Calculated properties

DFT (PBE) gives LaRu2Al2B in P4/mmm a rigidity modulus of 93 GPa and a Young's modulus (Y) of 227 GPa.
r2SCAN meta-GGA gives Sr2BeTeO6 in Fm-3m a crystallographic density Dx of 5.99 g/cm³, an E_hull (compound itself excluded from the hull) of 151 meV atom⁻¹ and an atomisation energy per atom of 4.98 eV/atom.
HSE06 hybrid DFT predicts that monoclinic B7Se3 in C2/m has a computed direct band gap of 2.21 eV.
As measured, BiTeI (P3m1) has an optical gap of 0.45 eV (295 K, indirect edge, includes participating phonon energy, absorption edge). HSE06 hybrid DFT predicts that orthorhombic BiTeI in Pnma has a computed band gap of 1.63 eV.
r2SCAN meta-GGA predicts that Eu2BeSi3 in Fmmm has a bulk modulus K of 71 GPa.
r2SCAN meta-GGA gives orthorhombic CsCuO2 in Cmcm an ε_elec from r2SCAN of 3.64.
DFT (PBE) gives body-centered cubic Ag3PO4 a total magnetic moment per atom of 0.00 μB per atom.
HSE06 hybrid DFT predicts that rhombohedral La2GeBr2 in R-3m has a computed band gap of 0.71 eV.
HSE06 hybrid DFT predicts that tetragonal ordered AgIn0.5Ga0.5S2 in I-4 has a heat of formation of -0.60 eV/atom.
r2SCAN meta-GGA gives trigonal TiCo3Be2 in P-3m1 an average volume per atom of 10.0 Å³/atom.
DFT (PBE) gives Gd4N2Se3 in C2/m a computed band gap of 1.34 eV.
r2SCAN meta-GGA predicts that rhombohedral YCd(CO3)2 in R-3 has an average volume per atom of 13.6 Å³/atom.